Calculated properties

| compound | case | functional | remark | free-surface segregation energy from an interstitial site in bulk Al3Sc (negative if bound) (solute on the Ti fracture surface) [eV] |
|---|---|---|---|---|
| interfacial fluorine interstitial in coincidence-matched Al3Sc(111)/Ti(0001) | one impurity atom per 0.87 nm², near-coincidence match of 1:4 surface cells, in-plane rotation 0°, misfit accommodated by straining the titanium -1.6% and -1.6% | r²SCAN | not checked against measurements; an idealized interface, with no sites tried inside the Ti; the conductor would break within itself first | -3.59 |